{"formula": "Ag (silver)", "sg": "#166", "case": "Au_Ag defect (site 1 of 2), 16.7% Au doping", "xc": "DFT-LDA", "mean density of states in a window of roughly ±0.4 eV centred on E_F [states/eV per atom]": 0.277}
{"formula": "Mo₂SSeTe₂", "sg": "#156", "case": "neutral V_Te defect (site 4 of 4), pure-element reservoirs, 36-atom supercell", "xc": "r2SCAN meta-GGA", "remark": "doubtful: it includes the strain energy of another functional's geometry", "defect formation enthalpy ΔH_f [eV]": 1.87}
{"formula": "Pb₄Te₃Se", "sg": "#221", "xc": "PBE0", "remark": "doubtful: it includes the strain energy of another functional's geometry", "mixing enthalpy with respect to Fm3̄m PbSe and Fm3̄m PbTe [meV per atom]": 28.75}
{"formula": "In₂GaAlP₄ (112̄0)", "sg": "#156", "case": "8.1 Å thick film", "xc": "r²SCAN+SOC", "remark": "doubtful: it includes the strain energy of another functional's geometry", "surface energy [J/m^2]": 0.67}
{"formula": "rutile MgF2", "sg": "P42/mnm", "case": "neutral Mg vacancy, 24-atom cell", "xc": "DFT (PBE)", "remark": "doubtful: the cell, or its vacuum, may be too small for this result", "maximum local spin moment [μB]": 0.388}
{"formula": "MnNiTi2O6", "sg": "R3", "case": "neutral Ti vacancy (3-fold site), 40-atom cell", "xc": "DFT-LDA", "total magnetic moment per cell [μB]": 8, "maximum local spin moment [μB]": 3.978}
{"formula": "Li4Ag2InBi", "sg": "R3m", "xc": "RPBE", "computed band gap [eV]": 0.00}
{"formula": "W₃ZrGeSi₄", "sg": "#8", "xc": "r2SCAN meta-GGA", "formation energy per atom [eV/atom]": -0.06}
{"formula": "InAlO₃", "sg": "#161", "xc": "DFT (PBE)", "lattice parameter along the a axis [Å]": 5.199, "cell length c [Å]": 13.52}
{"formula": "In₂Ga₃As₄Sb (010)", "sg": "#8", "case": "8.4 Å thick film", "xc": "revTPSS", "E_vac − E_VBM [eV]": 4.89}
{"formula": "In₄Te₂SeS", "sg": "#6", "xc": "vdW-DF", "remark": "doubtful: the gap is so narrow that the bands may be inverted", "reciprocal of the direction-averaged inverse hole effective mass [mₑ]": 0.153}
{"formula": "Zn5SSe2Te2", "sg": "R3m", "case": "(11-20) surface, 6.1 Å film", "xc": "AM05", "electron affinity (EA) [eV]": 3.31}
{"formula": "4H-silicon carbide", "case": "B_C defect (site 1 of 2), site fraction 1/16", "xc": "PBE+D3(BJ)", "remark": "doubtful: it includes the strain energy of another functional's geometry", "substitutional energy [eV]": 2.17}
{"formula": "NbTaSi2", "sg": "Amm2", "case": "(010) surface, 6.5 Å film", "xc": "RPBE", "mean density of states in a window of roughly ±0.2 eV centred on E_F [states/eV per atom]": 0.528}
{"formula": "zinc blende indium phosphide (110)", "sg": "#216", "case": "8.3 Å thick film", "xc": "DFT (PBEsol)", "mean distance to the closest neighbouring atom [Å]": 2.522, "slab thickness between the outermost nuclei [Å]": 6.728, "minimum interatomic distance [Å]": 2.512}
{"formula": "CuGaSSe", "sg": "#156", "xc": "PET-OMAD-S (machine-learned potential)", "volume per atom [Å^3/atom]": 20.2}
{"formula": "HfTiSbP (112̄0)", "sg": "#186", "case": "5.6 Å thick film", "xc": "DFT (PBE)", "surface energy [J/m^2]": 1.47}
{"formula": "Pd₂Ga (001)", "sg": "#62", "case": "11.7 Å thick film", "xc": "r²SCAN+rVV10", "electron work function [eV]": 4.57}
{"formula": "KNaTe (001)", "sg": "#62", "case": "4.6 Å thick film", "xc": "HSE06@PBE", "computed minimum direct band gap [eV]": 2.485}
{"formula": "HfNbS₄", "sg": "#164", "case": "neutral Liᵢ defect, periodic cell with 24 atoms", "xc": "r²SCAN+D3(BJ)", "largest host-atom relaxation distance [Å]": 0.148}
{"formula": "Hf2ZrTiO8", "sg": "I-4", "xc": "r²SCANh", "remark": "doubtful: it includes the strain energy of another functional's geometry", "mixing enthalpy with respect to I41/a HfZrO₄ and I41/a HfTiO₄ [meV per atom]": 2.199}
{"formula": "MgZn7O8", "sg": "Pm", "case": "F substituting for O (site 3 of 8), 1 in 16", "xc": "DFT (PBE)", "lattice parameter along the a axis [Å]": 5.710, "unit-cell edge length b [Å]": 3.303, "cell length c [Å]": 10.65, "⟨d⟩ from the doped site to its 4 NNs [Å]": 2.198, "relative change in volume per atom [%]": 1.974}
{"formula": "Mo6IrCu", "sg": "P4/mmm", "case": "W substituting for Mo (next to 4 Ir and 8 Mo), 16.7% W", "xc": "DFT (PBEsol)", "mean density of states in a window of roughly ±0.4 eV centred on E_F [states/eV per atom]": 0.833}
{"formula": "MgZn₂O₃", "sg": "#156", "case": "Ni_Zn defect (site 1 of 2), 12.5% Ni doping", "xc": "DFT-LDA", "lattice parameter along the a axis [Å]": 3.193, "cell length c [Å]": 7.750, "⟨d⟩ from the doped site to its 4 NNs [Å]": 1.930, "relative change in volume per atom [%]": -0.403}